DFT results

According to HISS, the (100) surface of Ni7Ge2Si (I4/mmm, No. 139) (3.6 Å film) (remark: doubtful: it includes the strain energy of another functional's geometry) has a surface formation energy of 1.77 J m⁻².
According to DFT-PBEsol, a neutral Ni vacancy defect (site 5 of 5) in PtPd2Ni5 (Pmm2, No. 25) (32-atom cell) has a mean density of states in a window of roughly ±0.4 eV centred on EF of 1.490 states/eV per atom, a spin polarization around the Fermi energy of -51.29 %, a net spin magnetic moment per cell of 17.32 μ_B and a largest single-site spin moment (m_max) of 0.807 μ_B.
At the r²SCAN+rVV10 level, a neutral Hf vacancy defect (site 2 of 2) in Hf3Co2Ni2Si5 (Pmm2, No. 25) (24-atom cell) shows a mean density of states in a window of roughly ±0.4 eV centred on EF of 0.439 states/eV per atom, a spin polarization around the Fermi energy of 2.04 %, a net spin magnetic moment per cell of 2.749 μ_B and a largest single-site spin moment (m_max) of 1.589 μ_B.
According to DFT (r2SCAN), Ga on the Pb site in Sr4HgPb2 (R-3m, No. 166) (1 in 8) has a substitution energy E_sub of 1.40 eV.